Computed values

InLaN₈Sc₆ (C2/m); PBE0; theoretical smallest direct gap 1.380 eV
As₃B₂In₂Sb (Fmm2); r2SCAN; formation energy 0.16 eV/atom
Ba₃CdGa₃Sr₃Zn₂ (Imm2); PET-OMAD-S (machine-learned potential); formation energy -0.26 eV/atom
Sc8Fe2InGa5 (I4/mmm); PBEsol; density of states within about 0.4 eV of the Fermi level 0.519 states/eV per atom